Simulation summary

formula	space group	method	remark	min[E_CB2(k) − E_CB1(k)] for k near the CBM (HSE06) [eV]
CaCdO2	P4/mmm	HSE	or more	3
Ag2MgGeO4	I-4	HSE	or more	3